Simulation summary

[r2SCAN with semicore states] amorphous InGaZnO4 of low density (5.24 g/cm³), O atom (bonded to 2 Ga and 1 Zn at 1.86 to 1.97 Å), defect-free, quenched sample 1 (remark: such values missed their lab check; a learned potential made the glass): oxygen-17 quadrupolar coupling C_Q = 5.26 MHz